DFT results

crystal	space group	method	result
NiGe(BO3)2	R-3	r²SCAN+U	lowest zone-center optical phonon frequency 236 cm⁻¹
Cd5OS4	Cmc21	r²SCAN+rVV10	lowest zone-center optical phonon frequency 39 cm⁻¹; frequency of the highest optical mode at the Γ point (LO–TO splitting included) 437 cm⁻¹; mean infrared-active phonon frequency 245 cm⁻¹
V₂ScO₆	Cm	r²SCAN+U	lowest zone-center optical phonon frequency 56 cm⁻¹
MnZn₃Se₄	P-43m	r²SCAN+rVV10	lowest zone-center optical phonon frequency 67 cm⁻¹
PtAgO₂	P2/m	lattice dynamics at Γ (perturbation theory in HSE06, with r²SCAN's k-mesh correction)	lowest zone-center optical phonon frequency 36 cm⁻¹; frequency of the highest optical mode at q = 0 neglecting LO–TO splitting 705 cm⁻¹
V₃LiO₆	R3	r²SCAN+U	lowest zone-center optical phonon frequency 200 cm⁻¹
MnZnSi₂O₆	C2/c	r2SCAN	lowest zone-center optical phonon frequency 79 cm⁻¹
Rb2NaMnF6	I4/mmm	r²SCAN+U	lowest zone-center optical phonon frequency 80 cm⁻¹
K2V3O8	P4bm	r2SCAN	lowest zone-center optical phonon frequency 44 cm⁻¹
βII-FeLi₂SiO₄	-	r²SCAN+U	lowest zone-center optical phonon frequency 116 cm⁻¹
NiBa₃O₄	R-3c	r2SCAN	lowest zone-center optical phonon frequency -454 cm⁻¹
stannite Cu2ZnSiTe4	I-42m	r²SCAN+rVV10	lowest zone-center optical phonon frequency 55 cm⁻¹; frequency of the highest optical mode at the Γ point (LO–TO splitting included) 358 cm⁻¹; mean infrared-active phonon frequency 180 cm⁻¹